Relaxed structures from a DFT study of Co on Sb's site in BiSbTe3 (P2/m)

They can include metastable forms and reference structures, such as a clean host or a free molecule. Learned potentials proposed many of the starting structures, and made any amorphous part.

A periodic cell (Bi20CoSb19Te60, charge -2, atomic moments summing to 1.9 μB), relaxed in r2SCAN+rVV10:
100
Lattice="10.0357 4.3389 -10.3972 -2.5098 13.0166 10.3928 12.5419 4.3389 10.384" pbc="T T T"
Te 7.604 4.339 -6.696
Te 11.231 6.508 -6.632
Te 13.85 6.515 -3.781
Te 6.483 6.518 -3.647
Te 9.861 4.56 -3.511
Te 9.877 8.512 -3.535
Co 8.697 6.547 -2.221
Bi 5.069 4.398 -2.089
Bi 12.504 8.676 -2.066
Sb 16.288 6.519 -2
Sb 8.799 10.776 -2.037
Te 7.584 4.435 -0.062
Te 7.606 8.542 -0.102
Te 3.773 2.178 -0.006
Te 3.765 6.507 -0.008
Te 11.252 6.512 -0.025
Te 15.064 8.683 -0.014
Te 11.301 10.861 -0.015
Te 7.535 13.03 -0.002
Sb 6.312 6.518 1.924
Sb 13.737 6.511 1.891
Sb 6.317 10.784 1.907
Bi 2.507 4.333 2.026
Bi 10.024 4.359 1.988
Bi 17.529 8.644 2.043
Bi 2.5 8.671 2.024
Bi 10.016 8.678 1.978
Sb 21.331 10.808 2.004
Sb 13.814 10.855 1.998
Bi 10.035 13.028 2.034
Bi 17.554 13.011 2.025
Sb 6.306 15.143 1.986
Sb 13.825 15.242 1.968
Bi 10.058 17.377 2.024
Te 5.106 8.68 3.649
Te 12.607 8.674 3.649
Te 5.113 12.978 3.644
Te 5.106 4.354 3.65
Te 8.714 6.519 3.73
Te 16.238 6.499 3.739
Te 8.716 10.841 3.72
Te 12.621 13.024 3.678
Te 20.144 13.009 3.69
Te 16.246 15.201 3.74
Te 12.64 17.39 3.651
Te 1.191 6.498 3.758
Te 16.245 10.855 3.752
Te 8.723 15.202 3.751
Te 3.823 6.505 6.627
Te 11.365 6.504 6.63
Te 11.355 10.84 6.625
Te 3.844 10.863 6.626
Te 3.858 15.213 6.605
Te 11.348 15.199 6.621
Te 18.899 15.166 6.608
Te 7.458 4.334 6.7
Te -0.058 8.658 6.692
Te 7.459 8.682 6.698
Te 14.997 8.68 6.679
Te 7.471 13.045 6.682
Te 14.989 13.014 6.683
Te 14.992 17.354 6.693
Bi 2.526 8.686 8.349
Bi 2.539 13.045 8.349
Bi 10.049 13.032 8.34
Bi 17.602 12.976 8.307
Sb 6.284 15.281 8.334
Bi 9.994 17.385 8.323
Bi 10.054 4.335 8.361
Sb 6.248 6.517 8.402
Sb 13.798 6.508 8.387
Bi 10.044 8.674 8.365
Sb -1.256 10.834 8.393
Sb 13.786 10.838 8.378
Sb 6.272 10.875 8.385
Sb 13.785 15.186 8.377
Bi 17.583 17.333 8.358
Te 8.784 6.506 10.382
Te 5.032 8.688 10.372
Te 12.55 8.675 10.373
Te 8.788 10.85 10.384
Te 1.268 10.861 10.377
Te -2.498 13.019 10.379
Te 5.025 13.02 10.393
Te 12.547 13.012 10.38
Te 8.796 15.191 10.387
Te 16.305 15.177 10.378
Te 12.546 17.352 10.382
Te 16.308 19.523 10.37
Sb 3.821 15.279 12.28
Sb 11.306 10.832 12.388
Bi 7.519 13.033 12.408
Sb 11.302 15.198 12.358
Bi 15.031 17.348 12.402
Te 10.103 17.372 14.045
Te 10.11 13.02 14.067
Te 6.204 15.21 14.114
Te 13.737 15.187 14.139
Te 8.852 15.172 17.023
Te 12.489 17.354 17.079

A periodic cell (Bi20CoSb19Te60, charge -1, atomic moments summing to 2.7 μB), relaxed in r2SCAN+rVV10:
100
Lattice="10.0357 4.3389 -10.3972 -2.5098 13.0166 10.3928 12.5419 4.3389 10.384" pbc="T T T"
Te 7.608 4.344 -6.706
Te 11.218 6.516 -6.638
Te 13.858 6.514 -3.776
Te 6.488 6.508 -3.608
Te 9.871 4.534 -3.474
Te 9.878 8.505 -3.504
Bi 5.065 4.369 -2.052
Co 8.705 6.534 -2.049
Sb 16.292 6.511 -2.012
Bi 12.523 8.665 -2.04
Sb 8.78 10.79 -2.005
Te 7.602 4.467 -0.093
Te 7.62 8.523 -0.122
Te 3.77 2.174 -0.008
Te 3.766 6.51 -0.008
Te 11.221 6.514 -0.046
Te 15.061 8.683 -0.017
Te 11.3 10.861 -0.01
Te 7.533 13.025 -0.011
Sb 6.302 6.514 1.948
Sb 13.764 6.514 1.922
Sb 6.309 10.819 1.938
Bi 2.498 4.339 2.024
Bi 10.03 4.354 1.998
Bi 2.498 8.673 2.023
Bi 10.03 8.677 1.994
Bi 17.55 8.661 2.022
Sb 21.336 10.84 1.98
Sb 13.824 10.86 1.984
Bi 10.03 13.028 2.023
Bi 17.557 13.016 2.017
Sb 6.304 15.181 1.972
Sb 13.818 15.214 1.964
Bi 10.034 17.375 2.017
Te 5.115 12.982 3.642
Te 5.106 4.356 3.66
Te 8.714 6.52 3.742
Te 16.236 6.508 3.73
Te 5.109 8.682 3.656
Te 12.615 8.681 3.663
Te 8.718 10.85 3.728
Te 16.252 10.85 3.746
Te 12.619 13.033 3.68
Te 20.148 13.013 3.687
Te 8.712 15.207 3.748
Te 16.238 15.198 3.742
Te 12.637 17.4 3.654
Te 1.183 6.505 3.763
Te 3.822 6.499 6.626
Te 11.365 6.509 6.62
Te 11.363 10.848 6.616
Te 3.842 10.854 6.621
Te 3.853 15.198 6.615
Te 11.352 15.203 6.616
Te 18.899 15.166 6.609
Te 7.455 4.338 6.689
Te -0.064 8.661 6.687
Te 7.458 8.682 6.689
Te 14.999 8.685 6.679
Te 7.462 13.04 6.685
Te 14.996 13.012 6.682
Te 14.988 17.353 6.677
Bi 10.051 4.342 8.349
Bi 2.519 8.683 8.346
Bi 2.532 13.035 8.348
Bi 10.045 13.033 8.336
Bi 17.603 12.994 8.336
Bi 17.583 17.345 8.339
Sb 6.249 6.513 8.39
Sb 13.798 6.519 8.378
Bi 10.046 8.684 8.352
Sb -1.257 10.836 8.386
Sb 6.269 10.871 8.38
Sb 13.793 10.85 8.373
Sb 13.785 15.184 8.371
Sb 6.263 15.255 8.384
Bi 10.016 17.385 8.352
Te 12.55 4.343 10.367
Te 8.785 6.511 10.374
Te 5.026 8.688 10.377
Te 12.548 8.681 10.373
Te 1.262 10.859 10.379
Te 8.787 10.855 10.38
Te 5.023 13.019 10.39
Te 12.548 13.02 10.377
Te 8.794 15.191 10.386
Te 16.308 15.183 10.372
Te 12.546 17.355 10.377
Te 16.31 19.522 10.361
Sb 3.803 15.24 12.318
Sb 11.305 10.845 12.378
Bi 7.517 13.025 12.41
Sb 11.307 15.197 12.368
Bi 15.036 17.354 12.393
Te 10.111 13.025 14.073
Te 6.201 15.205 14.126
Te 13.736 15.197 14.14
Te 10.108 17.372 14.061
Te 8.855 15.181 17.009
Te 12.482 17.356 17.073

A periodic cell (Bi20CoSb19Te60, charge -2, atomic moments summing to 1.9 μB), relaxed in r2SCAN+rVV10 with forces of up to 0.13 eV/Å left:
100
Lattice="10.0357 4.3389 -10.3972 -2.5098 13.0166 10.3928 12.5419 4.3389 10.384" pbc="T T T"
Te 7.604 4.334 -6.719
Te 11.223 6.505 -6.652
Te 13.842 6.52 -3.779
Te 6.5 6.516 -3.621
Te 9.863 4.532 -3.534
Te 9.832 8.448 -3.474
Bi 5.072 4.393 -2.081
Co 8.704 6.444 -2.125
Bi 12.486 8.662 -2.061
Sb 16.274 6.51 -2.007
Sb 8.787 10.756 -2.023
Te 7.628 4.514 -0.131
Te 7.591 8.588 -0.069
Te 3.77 2.178 -0.014
Te 3.766 6.51 -0.011
Te 11.233 6.51 -0.034
Te 15.057 8.685 -0.021
Te 11.296 10.863 -0.016
Te 7.536 13.025 -0.015
Sb 6.32 6.505 1.914
Sb 13.749 6.507 1.896
Sb 6.316 10.783 1.904
Sb 13.822 15.222 1.942
Bi 2.503 4.338 2.013
Bi 10.022 4.354 1.978
Bi 2.508 8.675 2.017
Bi 10.027 8.681 1.982
Bi 17.536 8.653 2.017
Sb 21.329 10.825 1.974
Sb 13.818 10.855 1.977
Bi 10.024 13.032 2.022
Bi 17.558 13.015 2.007
Sb 6.29 15.15 1.974
Bi 10.034 17.376 2.004
Te 5.108 4.343 3.639
Te 5.109 8.655 3.638
Te 12.617 8.662 3.642
Te 5.112 12.986 3.64
Te 12.64 17.393 3.611
Te 1.19 6.493 3.742
Te 8.718 6.51 3.718
Te 16.233 6.504 3.714
Te 8.708 10.841 3.711
Te 16.247 10.847 3.728
Te 12.618 13.016 3.66
Te 20.146 13.004 3.662
Te 8.707 15.198 3.736
Te 16.242 15.185 3.719
Te 3.808 6.504 6.626
Te 11.365 6.523 6.623
Te 3.838 10.867 6.624
Te 11.362 10.86 6.621
Te 3.855 15.225 6.609
Te 11.35 15.207 6.617
Te 18.898 15.169 6.613
Te 7.451 4.347 6.692
Te -0.067 8.656 6.699
Te 7.454 8.701 6.692
Te 15.002 8.704 6.677
Te 14.993 13.028 6.682
Te 7.47 13.057 6.676
Te 14.982 17.363 6.693
Bi 2.515 8.677 8.345
Bi 2.532 13.044 8.343
Bi 10.051 13.033 8.335
Bi 17.605 12.964 8.311
Sb 6.292 15.27 8.33
Bi 17.578 17.33 8.348
Bi 9.987 17.37 8.321
Bi 10.048 4.343 8.35
Sb 6.238 6.507 8.387
Sb 13.799 6.518 8.378
Bi 10.042 8.682 8.351
Sb -1.258 10.832 8.389
Sb 13.795 10.85 8.372
Sb 6.267 10.873 8.377
Sb 13.782 15.184 8.381
Te 8.783 6.514 10.363
Te 5.027 8.685 10.366
Te 12.547 8.683 10.366
Te 1.261 10.859 10.369
Te 8.787 10.854 10.37
Te 5.023 13.024 10.381
Te 12.543 13.015 10.372
Te 8.794 15.19 10.381
Te 16.304 15.181 10.375
Te 12.543 17.357 10.372
Te 16.306 19.526 10.358
Sb 3.818 15.264 12.282
Sb 11.307 10.843 12.364
Bi 7.516 13.029 12.395
Sb 11.31 15.198 12.353
Bi 15.045 17.351 12.388
Te 10.102 17.358 14.036
Te 10.106 13.008 14.054
Te 6.204 15.197 14.103
Te 13.74 15.181 14.123
Te 8.848 15.185 17.023
Te 12.485 17.378 17.074
Te 10.039 17.358 20.748

A periodic cell (Bi20CoSb19Te60, charge -1, atomic moments summing to 2.7 μB), relaxed in r2SCAN+rVV10:
100
Lattice="10.0357 4.3389 -10.3972 -2.5098 13.0166 10.3928 12.5419 4.3389 10.384" pbc="T T T"
Te 7.616 4.328 -6.706
Te 11.226 6.509 -6.65
Te 13.856 6.524 -3.764
Te 6.465 6.515 -3.615
Te 9.86 4.546 -3.471
Te 9.876 8.513 -3.5
Bi 5.056 4.367 -2.052
Co 8.672 6.547 -2.078
Sb 16.292 6.516 -2.003
Bi 12.521 8.665 -2.03
Sb 8.773 10.784 -1.997
Te 7.605 4.465 -0.099
Te 7.634 8.51 -0.14
Te 3.769 2.17 -0.009
Te 3.77 6.51 -0.01
Te 11.268 6.508 -0.008
Te 15.064 8.684 -0.008
Te 11.293 10.863 -0.005
Te 7.542 13.02 -0.013
Sb 6.306 6.51 1.941
Sb 13.771 6.51 1.927
Sb 6.309 10.814 1.94
Bi 2.5 4.341 2.018
Bi 10.032 4.347 2
Bi 2.503 8.675 2.014
Bi 10.03 8.675 1.993
Bi 17.557 8.659 2.028
Sb 21.337 10.839 1.979
Sb 13.823 10.854 1.98
Bi 10.032 13.027 2.025
Bi 17.559 13.017 2.013
Sb 6.307 15.178 1.972
Sb 13.819 15.212 1.961
Bi 10.035 17.372 2.018
Te 5.105 4.343 3.647
Te 5.129 12.96 3.634
Te 12.636 17.387 3.635
Te 1.192 6.497 3.744
Te 8.718 6.507 3.727
Te 16.257 6.496 3.728
Te 5.105 8.658 3.652
Te 12.613 8.662 3.654
Te 8.718 10.836 3.722
Te 16.25 10.84 3.734
Te 12.626 13.013 3.668
Te 20.148 13.006 3.668
Te 8.708 15.196 3.744
Te 16.241 15.184 3.733
Te 3.819 6.506 6.643
Te 11.36 6.523 6.631
Te 3.842 10.856 6.632
Te 11.359 10.859 6.63
Te 3.857 15.207 6.627
Te 11.346 15.215 6.63
Te 18.898 15.179 6.617
Te 7.457 4.354 6.701
Te -0.064 8.664 6.707
Te 7.457 8.696 6.7
Te 14.995 8.699 6.688
Te 14.991 13.029 6.689
Te 7.464 13.059 6.697
Te 14.983 17.369 6.696
Bi 10.044 13.032 8.341
Bi 17.597 12.998 8.339
Bi 17.579 17.342 8.346
Bi 10.048 4.346 8.357
Sb 6.248 6.511 8.399
Sb 13.796 6.519 8.382
Bi 2.517 8.68 8.355
Bi 10.041 8.683 8.358
Sb -1.256 10.839 8.389
Sb 6.271 10.872 8.383
Sb 13.79 10.854 8.382
Bi 2.531 13.031 8.351
Sb 13.783 15.185 8.381
Sb 6.266 15.264 8.392
Bi 10.015 17.383 8.362
Te 8.785 6.514 10.377
Te 5.026 8.687 10.381
Te 12.548 8.681 10.377
Te 1.26 10.861 10.381
Te 8.788 10.855 10.381
Te -2.5 13.018 10.379
Te 5.025 13.024 10.386
Te 12.546 13.017 10.38
Te 8.798 15.189 10.392
Te 16.313 15.182 10.375
Te 12.548 17.359 10.383
Te 16.314 19.524 10.368
Sb 3.806 15.24 12.311
Sb 11.306 10.847 12.372
Bi 7.517 13.025 12.41
Sb 11.312 15.191 12.37
Bi 15.042 17.351 12.393
Te 10.108 13.007 14.065
Te 6.204 15.195 14.115
Te 13.744 15.179 14.129
Te 10.106 17.353 14.054
Te 8.849 15.193 17.024
Te 12.484 17.374 17.08

A periodic cell (Bi20CoSb19Te60, charge -1, atomic moments summing to 2.7 μB), relaxed in r2SCAN+rVV10:
100
Lattice="10.0357 4.3389 -10.3972 -2.5098 13.0166 10.3928 12.5419 4.3389 10.384" pbc="T T T"
Te 7.604 4.337 -6.712
Te 11.221 6.51 -6.651
Te 13.853 6.528 -3.769
Te 6.479 6.522 -3.597
Te 9.884 4.501 -3.528
Te 9.858 8.492 -3.471
Co 8.712 6.459 -2.095
Bi 5.059 4.369 -2.043
Sb 16.289 6.516 -2.008
Bi 12.519 8.663 -2.031
Sb 8.77 10.788 -1.988
Te 7.626 4.514 -0.134
Te 7.584 8.597 -0.066
Te 3.767 2.178 -0.009
Te 3.763 6.516 -0.005
Te 11.222 6.512 -0.043
Te 15.057 8.689 -0.013
Te 11.293 10.867 -0.007
Te 7.537 13.026 -0.008
Sb 6.302 6.518 1.945
Sb 13.762 6.513 1.92
Sb 6.307 10.81 1.927
Sb 13.822 15.209 1.95
Bi 2.498 4.345 2.019
Bi 10.028 4.353 1.991
Bi 2.499 8.68 2.02
Bi 10.026 8.681 1.996
Bi 17.549 8.668 2.018
Sb 21.334 10.843 1.973
Sb 13.816 10.858 1.98
Bi 10.026 13.031 2.024
Bi 17.557 13.019 2.009
Sb 6.288 15.174 1.986
Bi 10.024 17.374 2.008
Te 12.641 17.402 3.619
Te 5.103 4.343 3.652
Te 1.185 6.5 3.747
Te 8.716 6.51 3.728
Te 16.228 6.509 3.715
Te 5.101 8.664 3.652
Te 12.613 8.667 3.651
Te 8.711 10.844 3.721
Te 16.247 10.846 3.73
Te 5.104 12.991 3.652
Te 12.621 13.021 3.667
Te 20.145 13.009 3.665
Te 8.705 15.201 3.742
Te 16.24 15.187 3.726
Te 3.815 6.506 6.636
Te 11.358 6.526 6.627
Te 3.835 10.863 6.628
Te 11.358 10.865 6.624
Te 3.843 15.216 6.626
Te 11.35 15.215 6.627
Te 18.894 15.186 6.624
Te 7.457 4.354 6.695
Te -0.071 8.662 6.709
Te 7.454 8.701 6.697
Te 15 8.707 6.689
Te 14.992 13.034 6.689
Te 7.459 13.056 6.691
Te 14.983 17.369 6.693
Bi 2.514 8.68 8.349
Bi 10.042 13.034 8.337
Bi 17.595 13.001 8.345
Bi 17.576 17.347 8.348
Bi 10.047 4.347 8.352
Sb 6.246 6.512 8.389
Sb 13.793 6.524 8.38
Bi 10.042 8.687 8.352
Sb -1.26 10.841 8.389
Sb 6.264 10.871 8.382
Sb 13.792 10.857 8.377
Bi 2.525 13.034 8.35
Sb 13.782 15.188 8.383
Sb 6.266 15.258 8.375
Bi 10.015 17.381 8.354
Te 12.549 4.346 10.365
Te 8.784 6.518 10.371
Te 5.024 8.688 10.376
Te 12.545 8.687 10.373
Te 1.258 10.86 10.376
Te 8.785 10.858 10.376
Te 5.022 13.029 10.382
Te 12.541 13.023 10.378
Te 8.791 15.195 10.383
Te 16.308 15.189 10.381
Te 12.542 17.363 10.377
Te 16.309 19.529 10.366
Sb 3.803 15.237 12.32
Sb 11.303 10.848 12.37
Bi 7.516 13.028 12.402
Sb 11.306 15.197 12.361
Bi 15.043 17.358 12.399
Te 10.096 17.361 14.045
Te 10.105 13.011 14.061
Te 6.207 15.201 14.113
Te 13.734 15.187 14.127
Te 8.847 15.192 17.022
Te 12.478 17.377 17.079

A periodic cell (Bi10CoSb9Te30, charge -1, atomic moments summing to 2.7 μB), relaxed in r2SCAN+rVV10 with forces of up to 0.16 eV/Å left:
50
Lattice="-7.5259 8.6777 0.0044 5.0161 4.3389 10.3884 2.5098 8.6777 -10.3928" pbc="T T T"
Sb 1.233 10.919 -8.351
Bi -2.528 13.012 -8.378
Te 0.04 8.687 -6.672
Te 0.034 12.981 -6.675
Te 3.687 10.872 -6.609
Te -3.883 15.203 -6.643
Te -1.238 6.529 -3.757
Te -1.227 15.178 -3.752
Te -5.09 13.033 -3.674
Te 2.354 8.758 -3.619
Te 2.362 12.934 -3.59
Te -0.915 10.839 -3.426
Co 1.474 10.826 -2.289
Bi 4.998 12.987 -2.056
Sb 1.241 6.534 -2.022
Bi -2.463 8.682 -1.983
Sb -6.302 10.832 -1.96
Bi -2.464 13.01 -2.013
Sb 1.228 15.142 -1.993
Bi -2.544 17.367 -2.013
Te 3.382 10.849 -0.249
Te -0.038 4.342 0.028
Te -3.796 6.507 0.024
Te 3.722 6.513 0.006
Te -0.037 8.672 0.045
Te -3.798 10.854 0.014
Te -0.021 13.01 0.05
Te 7.508 13.014 -0.024
Te 3.745 15.192 0.007
Te -0.035 17.358 0.006
Sb -1.212 6.586 1.935
Sb -1.209 15.119 1.919
Bi 2.468 4.374 2.048
Bi -5.064 8.719 2.016
Bi 2.532 8.71 2.038
Sb -1.252 10.849 1.988
Bi 2.479 13.017 2.028
Sb 6.249 10.853 2.08
Te -2.452 8.67 3.688
Te 5.083 8.698 3.708
Te -2.445 13.008 3.687
Te 1.181 15.167 3.735
Te 1.188 6.533 3.763
Te 1.176 10.849 3.768
Te 3.774 6.507 6.624
Te -3.738 10.837 6.633
Te -0.108 8.662 6.721
Te -0.093 13.051 6.738
Bi 2.506 8.673 8.356
Sb -1.288 10.857 8.44

A periodic cell (Bi20CoSb19Te60, charge -1, atomic moments summing to 2.7 μB), relaxed in r2SCAN+rVV10:
100
Lattice="10.0357 4.3389 -10.3972 -2.5098 13.0166 10.3928 12.5419 4.3389 10.384" pbc="T T T"
Te 7.584 4.335 -6.701
Te 11.23 6.492 -6.629
Te 13.859 6.5 -3.763
Te 9.938 4.414 -3.606
Te 9.942 8.609 -3.593
Te 6.627 6.514 -3.467
Co 9.028 6.505 -2.261
Bi 5.088 4.36 -1.996
Sb 16.294 6.502 -1.993
Bi 12.539 8.653 -2.039
Sb 8.792 10.805 -1.989
Te 10.955 6.5 -0.239
Te 3.764 2.161 0.015
Te 7.541 4.35 0.027
Te 3.763 6.513 0.024
Te 7.54 8.674 0.031
Te 15.048 8.67 -0.004
Te 11.307 10.845 0.002
Te 18.823 10.844 -0.001
Te 7.535 13.02 0.007
Te 15.061 13.009 -0.006
Sb 6.318 10.787 1.937
Bi 2.509 4.327 2.044
Bi 10.041 4.345 2.007
Sb 6.302 6.505 1.986
Sb 13.806 6.505 2.009
Bi 2.508 8.667 2.047
Bi 10.028 8.668 2
Bi 17.556 8.686 1.995
Sb 21.346 10.832 1.992
Sb 13.82 10.851 2.001
Bi 10.028 13.012 2.033
Bi 17.555 13.018 2.026
Sb 6.279 15.156 2.017
Sb 13.808 15.21 1.998
Bi 10.048 17.347 2.047
Te 5.102 4.325 3.679
Te 8.725 6.498 3.747
Te 16.182 6.502 3.701
Te 5.1 8.664 3.684
Te 12.607 8.664 3.684
Te 8.722 10.82 3.73
Te 16.26 10.833 3.743
Te 5.073 13.02 3.692
Te 12.614 12.995 3.691
Te 20.142 12.996 3.683
Te 16.241 15.179 3.748
Te 12.614 17.329 3.683
Te 1.192 6.494 3.759
Te 8.701 15.165 3.754
Te 3.832 6.503 6.647
Te 11.367 6.516 6.646
Te 3.836 10.858 6.645
Te 11.367 10.85 6.641
Te 3.835 15.213 6.649
Te 11.358 15.187 6.646
Te 18.901 15.177 6.641
Te 7.463 4.341 6.718
Te -0.064 8.669 6.723
Te 7.463 8.688 6.721
Te 15.024 8.702 6.721
Te 7.463 13.038 6.714
Te 15.02 13.012 6.714
Te 14.988 17.354 6.707
Bi 10.062 4.336 8.371
Sb 6.25 6.504 8.414
Sb 13.803 6.511 8.409
Bi 2.53 8.671 8.365
Bi 10.059 8.684 8.364
Sb -1.26 10.839 8.417
Sb 13.81 10.845 8.4
Sb 6.268 10.857 8.408
Bi 2.529 13.025 8.369
Bi 10.059 13.021 8.362
Bi 17.629 12.992 8.374
Sb 6.282 15.235 8.385
Sb 13.789 15.176 8.401
Bi 17.579 17.343 8.361
Bi 10.032 17.365 8.365
Te 12.553 8.673 10.396
Te 1.26 10.847 10.393
Te 8.784 10.842 10.395
Te -2.5 13.015 10.391
Te 5.02 13.012 10.4
Te 12.547 13.016 10.402
Te 8.791 15.179 10.396
Te 16.311 15.185 10.405
Te 12.537 17.349 10.388
Te 16.303 19.516 10.377
Sb 3.818 15.244 12.315
Sb 11.31 10.837 12.389
Bi 7.521 13.015 12.419
Sb 11.318 15.183 12.375
Bi 15.065 17.324 12.395
Te 10.104 13.001 14.076
Te 6.213 15.194 14.119
Te 13.738 15.178 14.145
Te 10.098 17.341 14.08
Te 8.851 15.182 17.039
Te 12.482 17.368 17.102

A periodic cell (Bi10CoSb9Te30), relaxed in HSE06:
50
Lattice="-7.5259 8.6777 0.0044 5.0161 4.3389 10.3884 2.5098 8.6777 -10.3928" pbc="T T T"
Sb 1.295 10.872 -8.489
Bi -2.539 13.026 -8.456
Te 0.073 8.693 -6.77
Te 0.122 13.058 -6.811
Te 3.705 10.857 -6.707
Te -3.877 15.211 -6.706
Te -1.17 6.521 -3.727
Te -5.076 13.04 -3.668
Te -1.227 15.167 -3.729
Te -0.805 10.845 -3.361
Te 2.241 9.022 -3.333
Te 2.244 12.644 -3.324
Sb -6.264 10.85 -2.065
Sb 1.248 6.589 -1.972
Bi -2.467 8.681 -2.038
Bi -2.453 12.997 -2.015
Bi 5.008 12.961 -2.039
Sb 1.223 15.074 -1.998
Bi -2.546 17.358 -2.021
Co 1.239 10.839 -1.702
Te 0.157 8.928 -0.196
Te 3.469 10.841 -0.185
Te 0.156 12.742 -0.196
Te -0.002 4.33 -0.027
Te -3.757 6.505 -0.031
Te -3.774 10.835 -0.017
Te -3.752 15.189 0.016
Te 3.751 15.197 -0.022
Te 0.006 17.358 -0.019
Te -0.005 21.673 -0.007
Bi 2.491 4.351 1.987
Sb -1.239 6.495 2.003
Bi -5.015 8.718 1.985
Bi 2.501 8.682 1.994
Sb -1.222 10.853 1.963
Sb 6.32 10.911 1.973
Bi 2.511 13.021 1.99
Sb -1.244 15.23 2.053
Te -2.414 8.649 3.636
Te 5.123 8.633 3.646
Te -2.41 13.002 3.636
Te 1.196 6.496 3.7
Te 1.205 10.85 3.698
Te 1.224 15.196 3.689
Te 3.782 6.482 6.632
Te -0.087 8.647 6.707
Te -3.725 10.826 6.669
Te -0.066 13.039 6.692
Bi 2.522 8.658 8.323
Sb -1.25 10.796 8.369

A periodic cell (Bi10CoSb9Te30, charge -1, net moment 3 μB), relaxed in HSE06:
50
Lattice="-7.5259 8.6777 0.0044 5.0161 4.3389 10.3884 2.5098 8.6777 -10.3928" pbc="T T T"
Sb 1.271 10.889 -8.438
Bi -2.538 13.063 -8.381
Te 0.127 13.049 -6.78
Te 0.095 8.67 -6.743
Te 3.712 10.859 -6.669
Te -3.818 15.21 -6.651
Te -1.175 6.523 -3.73
Te -5.095 13.039 -3.662
Te -1.199 15.17 -3.727
Te -1.118 10.835 -3.602
Te 2.344 8.811 -3.494
Te 2.347 12.871 -3.487
Sb 1.262 6.559 -1.998
Bi -2.481 8.689 -2.036
Sb -6.275 10.848 -2.022
Co 1.16 10.843 -2.008
Bi -2.472 12.97 -2.029
Bi 4.992 12.988 -2.015
Sb 1.237 15.093 -2.007
Bi -2.534 17.339 -2.014
Te 0.059 8.784 -0.086
Te 0.098 12.86 -0.118
Te -0.004 4.324 0.001
Te -3.764 6.504 0.002
Te 3.758 6.506 0.011
Te -7.514 8.669 0.004
Te -3.762 10.842 -0.01
Te 3.763 10.848 -0.004
Te 3.773 15.195 -0.006
Te 0.015 17.358 0.01
Sb -1.224 6.544 1.948
Sb -1.215 10.848 1.946
Sb 6.26 10.875 1.917
Bi 2.5 4.348 2.009
Bi -5.042 8.684 2.033
Bi 2.512 8.674 1.999
Bi 2.514 13.026 2.01
Sb -1.222 15.188 1.985
Te 5.135 8.629 3.624
Te -2.39 8.666 3.637
Te -2.401 13.001 3.639
Te 1.202 6.508 3.705
Te 1.204 10.853 3.712
Te 1.195 15.187 3.706
Te 3.8 6.493 6.659
Te -0.09 8.668 6.729
Te -3.724 10.83 6.676
Te -0.096 13.025 6.726
Bi 2.516 8.667 8.359
Sb -1.27 10.814 8.399

A periodic cell (Bi10CoSb9Te30, charge -2, net moment 2 μB), relaxed in HSE06 with forces of up to 0.22 eV/Å left:
50
Lattice="-7.5259 8.6777 0.0044 5.0161 4.3389 10.3884 2.5098 8.6777 -10.3928" pbc="T T T"
Sb 1.258 10.907 -8.432
Bi -2.542 13.081 -8.374
Te 0.121 13.039 -6.779
Te 0.09 8.659 -6.738
Te 3.712 10.865 -6.661
Te -3.814 15.211 -6.649
Te -1.169 6.537 -3.729
Te -5.09 13.041 -3.659
Te -1.19 15.151 -3.74
Te -1.114 10.831 -3.622
Te 2.339 8.811 -3.493
Te 2.338 12.865 -3.49
Bi -2.462 8.723 -2.05
Sb 1.298 6.573 -2.019
Sb -6.276 10.849 -2.015
Co 1.183 10.831 -2.021
Bi -2.441 12.934 -2.042
Bi 4.958 12.996 -2.032
Sb 1.248 15.069 -2.026
Bi -2.557 17.318 -2.034
Te 0.093 12.871 -0.086
Te -0.011 4.315 0.023
Te -3.772 6.503 0.015
Te 3.756 6.507 0.019
Te -7.511 8.671 0.006
Te 0.041 8.764 -0.043
Te -3.766 10.847 -0.006
Te 3.765 10.848 0
Te 3.777 15.193 -0.001
Te 0.013 17.37 0.021
Sb -1.214 6.582 1.918
Sb -1.2 10.851 1.934
Sb 6.228 10.859 1.893
Bi 2.504 4.354 2.02
Bi -5.06 8.679 2.037
Bi 2.524 8.666 1.994
Bi 2.516 13.026 2.022
Sb -1.197 15.157 1.968
Te 5.141 8.63 3.613
Te -2.389 8.666 3.632
Te -2.399 13.01 3.641
Te 1.2 6.516 3.703
Te 1.202 10.853 3.71
Te 1.193 15.184 3.713
Te 3.797 6.504 6.658
Te -0.091 8.669 6.736
Te -3.736 10.823 6.671
Te -0.103 13.033 6.736
Bi 2.521 8.681 8.369
Sb -1.286 10.815 8.417

A periodic cell (Bi10CoSb9Te30, net moment 2 μB), relaxed in HSE06 with forces of up to 0.14 eV/Å left:
50
Lattice="-7.5259 8.6777 0.0044 5.0161 4.3389 10.3884 2.5098 8.6777 -10.3928" pbc="T T T"
Te 2.509 8.673 -10.337
Sb 1.277 10.87 -8.451
Bi -2.536 13.087 -8.354
Te 0.144 13.08 -6.766
Te 0.083 8.675 -6.73
Te 3.703 10.856 -6.662
Te -3.779 15.214 -6.604
Te -1.167 6.529 -3.754
Te -1.202 15.176 -3.755
Te -1.163 10.841 -3.676
Te -5.106 13.024 -3.689
Te 2.347 8.815 -3.492
Te 2.352 12.879 -3.508
Bi -2.485 8.692 -2.087
Sb -6.272 10.852 -2.068
Bi -2.491 12.954 -2.062
Sb 1.258 6.583 -1.979
Co 1.115 10.843 -1.982
Bi 4.988 12.993 -2.005
Sb 1.225 15.062 -1.996
Bi -2.518 17.325 -2.029
Te 0.137 12.83 -0.202
Te 0.092 8.822 -0.145
Te -0.008 4.313 0.01
Te -3.767 6.505 0
Te 3.749 6.507 0.011
Te -3.752 10.843 -0.012
Te 3.825 10.86 0.049
Te 3.767 15.195 -0.012
Te 0.017 17.369 0.033
Sb 6.261 10.888 1.911
Bi 2.498 4.334 1.995
Sb -1.223 6.527 1.977
Bi 2.501 8.656 1.995
Sb -1.225 10.844 1.991
Bi 2.523 13.02 2.025
Bi -5.047 8.68 2.062
Sb -1.235 15.212 2.055
Te 1.205 6.497 3.709
Te 5.109 8.612 3.659
Te -2.373 8.684 3.653
Te 1.21 10.839 3.721
Te -2.409 12.981 3.664
Te 1.188 15.186 3.731
Te 3.802 6.496 6.646
Te -0.082 8.698 6.713
Te -3.732 10.834 6.664
Te -0.103 13.014 6.69
Bi 2.518 8.682 8.352
Sb -1.264 10.785 8.372
